Within r2SCAN+rVV10, an unsupported w-ZnO(11$\bar{2}$0) film (P6_3mc, 10 cation layers) (adsorbate density 1 HCl/29 Å² on each face) (remark: not checked against measurements) is found to have a cation sublattice layer spacing L1–L2 (L1 at the surface, both faces averaged) of 1.581 Å, a cation sublattice layer spacing L2–L3 (L1 at the surface, both faces averaged) of 1.616 Å, a cation sublattice layer spacing L3–L4 (L1 at the surface, both faces averaged) of 1.617 Å, a cation sublattice layer spacing L4–L5 (L1 at the surface, both faces averaged) of 1.613 Å and a cation sublattice layer spacing L5–L6 (L1 at the surface, both faces averaged) of 1.618 Å.
Within r2SCAN+rVV10, a freestanding MgO thin film with (100) surfaces and 7 cation layers derived from the Fm-3m rocksalt structure (pristine surface, (3×3) cell) (remark: not checked against measurements) is found to have a cation sublattice layer spacing L1–L2 (L1 at the surface, both faces averaged) of 2.072 Å, a cation sublattice layer spacing L2–L3 (L1 at the surface, both faces averaged) of 2.101 Å and a cation sublattice layer spacing L3–L4 (L1 at the surface, both faces averaged) of 2.095 Å.
Within r2SCAN+rVV10, a free-standing Hf$_{0.5}$Zr$_{0.5}$O$_{2}$ slab (parent phase: polar orthorhombic Pca21, orientation: (101), cation layers: 6) (polar c axis, layer-by-layer Hf/Zr ordering, coverage of 3 H$_{2}$O on each face with 1 H⁺ relocated from the positive to the negative face, both per 37 Å²) (remark: not checked against measurements) is found to have an out-of-plane distance between metal-ion layers 1 and 2, numbered from the positively poled face of 1.695 Å, an out-of-plane distance between metal-ion layers 2 and 3, numbered from the positively poled face of 1.870 Å, an out-of-plane distance between metal-ion layers 3 and 4, numbered from the positively poled face of 1.812 Å, an out-of-plane distance between metal-ion layers 4 and 5, numbered from the positively poled face of 1.816 Å and an out-of-plane distance between metal-ion layers 5 and 6, numbered from the positively poled face of 1.790 Å.
Within r2SCAN+rVV10, Pmn21-HfO$_{2}$ (polar orthorhombic) as a freestanding (110) slab 2 cation layers thick (Miller indices referred to a 3.4 × 5.1 × 3.8 Å cell, clean surface) (remark: not checked against measurements) is found to have a cation sublattice layer spacing L1–L2 (L1 at the surface, both faces averaged) of 2.774 Å.